Simulation summary

Within r2SCAN+rVV10, a 3-atom Mn cluster on TiN(111), with a full layer of O in the places of the next N (lowest flat-lying form) (remark: an idealized termination) is found to have a shortest Mn-Mn distance within the cluster of 2.90 Å, a shortest distance to a surface O atom of 2.08 Å, a net Bader charge on the cluster of 2.92 e, a net Hirshfeld spin moment on the cluster of 4.7 μB and an adhesion energy against the free cluster frozen in this shape (positive if bound) of 6.26 eV.